Nb₃AlC₂ [No. 194]; optB88-vdW; average DOS within approximately ±0.4 eV of the Fermi level: 0.295 states/eV per atom
ordered BaI₀.₂₅Cl₁.₇₅ [No. 6]; GGA-PBEsol (remark: doubtful: it includes the strain energy of another functional's geometry); ΔE_mix vs. Pnma BaCl₂ and Pnma BaI₂: -0.576 meV/atom
TiNbCN [No. 123]; GGA-PBEsol; unit-cell edge length a: 3.074 angstrom; lattice parameter c: 4.326 angstrom; crystal density: 6.773 g cm⁻³; avg. NN distance rNN: 2.163 angstrom; smallest interatomic separation: 2.163 angstrom
Ir₂Pd [No. 139], In at the Pd position, 11.1% In-doped, under -0.8% (001) epitaxial strain; rev-vdW-DF2; average DOS within approximately ±0.4 eV of the Fermi level: 1.087 states/eV per atom